DFT results

Crystal  Space group  System  Functional  Remark  Result  expt.
a-InGaZnO4 (low density, 5.53 g/cc)  -  O atom (neighbours Zn at 2.03 Å (which has 4 O), In at 2.07 Å (5 O), In at 2.12 Å (5 O), In at 2.42 Å (4 O); 4.47 Å from the defect) at an O vacancy holding one H (charge 0; as H on metal; the missing O was bonded to 1 In, 1 Ga and 1 Zn; nearest metals Ga at 1.7 Å, Zn at 2.2 Å, In at 2.6 Å, Zn at 3.1 Å and Zn at 3.5 Å)  HSE06 on r2SCAN geometries  a learned potential made the glass; this form is never the stable one in HSE06  s-orbital spin population in the atom's PAW sphere 0.011 electrons; α minus β p-electron population in the atom's PAW sphere 0.054 electrons  -
an O vacancy with added 2 F near the interface of HfO2/SiO2 on Si(001) (model 2)  -  0.0 Å into the Si from interface 1, the upper (001) face of Si against SiO2  HSE06  one site in one model; a metastable level; this method missed its lab check  E(+2/+1) − E_V, with E_V of Si 0.45 eV  -
SiH3Cl* → SiH3* + Cl* step on Ni-terminated δ-Ni2Si(100), indexed with b < a < c, at an Si precoverage of 13.4 nm⁻²  -  slab cell with a surface area of 1.05 nm²  r2SCAN+rVV10//rev-vdW-DF2  the same calculation in rev-vdW-DF2 missed its lab check on clean surfaces' barriers; it binds differently on the clean surface  TS energy shift, covered minus clean surface, gas-referenced 1.69 eV  -
tetragonal Al3 Ta1  I4/mmm, tetragonal  (110) slab, D022 structure, 16.3 Å slab, with a stepped cut in a cell of 5.42 × 8.50 Å  r2SCAN  -  vacuum work function 4.02 eV  Al3 Ta1 (phase not stated): work function = 3 eV (1500 K, approximate)
α-cristobalite SiO2(101) with 4.9 single silanols per nm²  -  gain peak (mostly the antisymmetric deformation of CH3 bonded to C) in the infrared difference spectrum (after less before, reacting groups only, field normal to the surface, 20 cm-1 line width) of the step O-SiMe3* + ZnEt2 → O-ZnEt* + SiMe3Et (earlier: SiMe3(NMe2) binds at O-H and loses NMe2 as HNMe2), 1.6 nm² cell  r2SCAN+rVV10  not checked against measurements; the product may have lower forms  height-matched single-line IR intensity gained per simulation cell 1.9 km/mol  -
wurtzite AlN  -  defect pair of Zn replacing Al and Mg replacing Al, charge -1, spin 1/2, about Cs symmetry, nucleus: N with 3 Al at 1.85 to 1.86 Å and 1 Mg at 2.07 Å, 3.15 Å from the atom with the most spin  DD-PBE0 on HSE06 geometries  -  isotropic part of the nitrogen-14 hyperfine tensor 3.64 MHz; ¹⁴N anisotropic hyperfine constant b (A∥ = a + 2b) 3.08 MHz; ¹⁴N nuclear quadrupole coupling constant -0.34 MHz; Voronoi spin population of the atom 0.057 electrons  -
Si-doped MgZnO2 (Pmc2₁) with 3.12% of the Mg sites replaced by Si (6.6×10²⁰ cm⁻³)  -  neutral dopants arranged periodically in an ordered alloy, fixed undoped r2SCAN cell, without spin-orbit interaction  r2SCAN  not checked against measurements  E_F relative to the CB edge (undoped host, equal number of excess electrons, jellium countercharge) 1.101 eV  -
Ca4Ti3O10 (Ruddlesden-Popper)  -  (001) film biaxially strained by 0%, P21/c structure, indexed on the parent RP cell with a ≤ b, single domain, clamped at constant strain, 0 K  LDA  the same calculation in r2SCAN+rVV10 missed its lab check; the Ruddlesden-Popper cell can't hold tilts that may lower it  secant permittivity along the film normal between ±1 MV/cm 31.6; electric-field-induced polarisation normal to the film plane at 1 MV/cm 2.71 μC/cm2; out-of-plane W_st at 1 MV/cm 1.36 J/cm³  -